DFT results

amorphous InGaZnO4, O atom (neighbours Ga at 1.84 Å (which has 4 O), Ga at 1.84 Å (4 O), Zn at 2.03 Å (4 O); 3.77 Å from the defect) at an O vacancy (charge 0; the missing O was bonded to 1 In and 2 Ga; nearest metals Ga at 1.9 Å, In at 2.2 Å, Ga at 3.0 Å, In at 3.0 Å and Zn at 3.5 Å), 1 eV broadening, energy scale calibrated to ZnO's measured peak | r2SCAN with a full core hole (remark: not checked against measurements; a learned potential made the glass; includes a lasting rearrangement of the glass) | cross section at the 1st of 4 maxima in the O K-edge NEXAFS spectrum 1.09 Mb | O K-edge XAS peak cross-section (peak 2 of 4) 1.04 Mb | O K-edge XAS peak height (absolute cross section, 3rd of 4 peaks) 0.63 Mb | maximum cross-section of the 4th of 4 peaks in the O K-edge absorption spectrum 0.40 Mb
one Ag atom on free-standing monolayer 1H-MoS2 with a 21.8° tilt boundary of pentagons and heptagons, with Mo-Mo bonds, where it lands, in a periodic sheet of 120 atoms | r2SCAN+rVV10 (remark: the cell has a second, opposite boundary) | highest occupied eigenvalue aligned to the electrostatic vacuum potential on the atom's side -5.29 eV | absolute LUMO level on the vacuum scale, atom side -5.14 eV